Computed values

Task: estimate the HISS result for strontium at the calcium position in titanite-type CaGe<sub>2</sub>O<sub>5</sub> (C2/c) (1 in 4).
Answer: theoretical maximum gap around the Fermi energy 5.856 eV and theoretical energy gap between occupied and unoccupied states 5.856 eV

Q: What does r2SCAN meta-GGA give for the neutral hydrogen interstitial in trigonal Cd<sub>2</sub>HgTe<sub>3</sub> (cadmium mercury telluride) (P3m1) (36-atom cell, from the pure elements) (remark: doubtful)?
A: The formation energy is 1.46 eV.

Task: estimate the DFT (PBEsol) result for orthorhombic Ta<sub>3</sub>WMo<sub>2</sub> intermetallic (Cmmm).
Answer: volume 16.4 Å³ per atom

Task: estimate the HSE06 hybrid DFT result for the (010) surface plane of monoclinic BaLa<sub>5</sub>Sb<sub>6</sub> (barium lanthanum antimonide) (C2/m) (6.9 Å film) (remark: doubtful: it includes the strain energy of another functional's geometry).
Answer: surface energy 1.05 J/m^2

Q: What does r2SCAN meta-GGA give for yttrium at the indium position in wolframite-type indium vanadate (P2/c) (1 in 4)?
A: The energy of substitution is -5.56 eV.

Q: What does PET-MAD-S 1.6 (machine-learned potential) give for orthorhombic In<sub>3</sub>Se<sub>2</sub>S<sub>2</sub> (Imma)?
A: The volume is 25.8 Å³ per atom.

Task: estimate the r2SCAN meta-GGA result for the (110) cubic ordered Ba<sub>0.5</sub>Sr<sub>0.5</sub> surface (Fd-3m) (10.1 Å film) (remark: doubtful).
Answer: electronic DOS in a window of about ±0.2 eV centered on the Fermi energy 1.269 states/eV per atom

Task: estimate the DFT (PBEsol) result for V4Al5 (I4/mmm).
Answer: electronic DOS in a window of about ±0.4 eV centered on the Fermi energy 0.718 states/eV per atom, arithmetic mean of the Voigt and Reuss shear moduli 64.17 GPa, E<sub>VRH</sub> 167.3 GPa, second-order elastic constant C<sub>11</sub> 245.5 GPa, second-order elastic constant C<sub>12</sub> 60.51 GPa and second-order elastic constant C<sub>13</sub> 118.5 GPa

Task: estimate the r2SCAN meta-GGA result for cesium at the rubidium position in monoclinic Rb<sub>2</sub>Ag<sub>2</sub>ZrSe<sub>2</sub>Te<sub>2</sub> (C2) (1 in 8).
Answer: energy of substitution -0.13 eV

Q: What does r2SCAN meta-GGA give for Ca2CuNiSi4 (Imm2)?
A: The formation energy is -0.45 eV/atom.

Q: What does r2SCAN meta-GGA give for a (100) surface slab of RhPd<sub>4</sub>Ni<sub>4</sub> intermetallic (about 8 Å thick (on the ordered crystal's own axes))?
A: The net magnetization is 0.67 μ_B/atom.

Q: What does r2SCAN meta-GGA give for Re at the Mn position (ReMn) in BaMnRhP2 (I-4m2, no. 119) (1 in 5)?
A: The a-axis length is 3.965 Å, the c-axis lattice parameter is 12.35 Å, the ⟨d⟩ from the doped site to its 4 NNs is 2.352 Å and the per-atom volume change ΔV/V<sub>0</sub> is 1.235 %.

Q: What does DFT-LDA give for P substituting for Ge in Ca2GaGeAs (P21/m) (1 in 6) (remark: doubtful: it includes the strain energy of another functional's geometry)?
A: The energy of substitution is -0.46 eV.

Task: estimate the DFT (PBEsol) result for C substituting for B in W2FeB2 (P4/mbm) (1 in 12).
Answer: electronic DOS in a window of about ±0.4 eV centered on the Fermi energy 0.536 states/eV per atom, DOS spin polarization near E<sub>F</sub> -32.46 %, total magnetic moment per cell 9.171 Bohr magnetons and maximum site-projected spin moment 1.462 Bohr magnetons

Task: estimate the r2SCAN+D4 result for Ag substituting for Hg (next to 1 Cl and 1 P) in Hg2PCl2 (C2/m) (1 in 12).
Answer: total magnetic moment per cell 1 Bohr magnetons and maximum site-projected spin moment 0.283 Bohr magnetons

Task: estimate the DFT-LDA result for a neutral Zn vacancy (site 6 of 8) in Zn8SSe4Te3 (Pm) (32-atom cell, from the pure elements) (remark: doubtful: it includes the strain energy of another functional's geometry).
Answer: formation energy 2.87 eV